DFT results

Mn2GaCrO6 (P1, no. 1) was studied in r2SCAN+U and HSE06, where its frequency of the strongest IR mode equals 504 cm-1, its band strength A of the most intense IR absorption equals 1866 km/mol, its sum of IR intensities equals 8169 km/mol and its highest polar LO phonon frequency equals 736 cm-1.

Within r2SCAN, cubic double perovskite strontium aluminum niobate is found to have a frequency of the strongest IR mode of 306 cm-1, a band strength A of the most intense IR absorption of 6349 km/mol, a sum of IR intensities of 11637 km/mol and a highest polar LO phonon frequency of 782 cm-1.